formula; system; functional; remark; calculated mean energy of the second-lowest minority-spin impurity band in the gap (above the valence band edge) [eV]; calculated bottom of the second-lowest minority-spin impurity band in the gap (above the valence band edge) [eV]; calculated top of the second-lowest minority-spin impurity band in the gap (above the valence band edge) [eV]; filling of the second-lowest minority-spin impurity band in the gap [%]; share on Al of the second-lowest minority-spin impurity band in the gap [%]; weight of the second-lowest minority-spin in-gap impurity band on the atoms neighboring Al [%]
3C-SiC (F-43m) at a substitutional Al doping level of 7.6×10²⁰/cm³ (1.56% of C sites); without spin-orbit coupling, periodic arrangement of neutral dopant atoms, undoped bulk r2SCAN cell dimensions; LAK on r2SCAN geometries; not checked against measurements; 1.51; 1.39; 1.65; 52; 20; 31